DFT results

formula	system	method	ΔS‡(298 K, 1 bar) relative to separated reactants on the singlet surface [J/(mol K)]	zero-point energy correction to the activation enthalpy from separated reactants (singlet pathway) [kJ/mol]
gas-phase silylation Ir(acac)(CO)2 + Si2Cl6 → Ir(SiCl3)(CO)2 + SiCl3OC(CH3)(CHC(CH3)(O))	acac: acetylacetonate	ωB97X-D3(BJ)	-187.1	-0.2